{"compound": "cubic ruthenium (Ru)", "space_group": "Fm-3m", "system": "Nb_Ru at the (111) CTB", "method": "r2SCAN", "remark": "this method missed its lab check", "change in the fault energy per 1% of sites (estimated for a dilute random solution) [mJ/m²]": -7.0}